Computed values

ordered Mg0.8Zn0.2Se [R-3m] by WC -> V/N 20.0 Å3/atom
Ta2Pd [I4/mcm], on the lattice of Ta2Ni by rSCAN -> D(E) averaged from about 0.2 eV below to about 0.2 eV above EF 0.859 states/eV per atom
Sc4AsSe4 [C2/m] by HSE -> D(E) averaged from about 0.2 eV below to about 0.2 eV above EF 0.223 states/eV per atom
Pb3SnS4 [C2/c] by SOGGA -> total energy with respect to the C2/m configuration with 42% unlike-atom pairs -0.037 meV/atom
Mn3CuPtNi7 [Pmmm] by BEEF-vdW -> calculated band gap 0.00 eV
YHCl2 [P6_3/mmc], +1% uniaxial strain along [1-100] by LDA (VWN) -> electron band mass 0.76 m_0
NiSbSe4 [C2/m], at 1 GPa by HSE -> D(E) averaged from about 0.2 eV below to about 0.2 eV above EF 0.475 states/eV per atom
HfZrS3Te [P3m1] by LDA -> D(E) averaged from about 0.2 eV below to about 0.2 eV above EF 0.237 states/eV per atom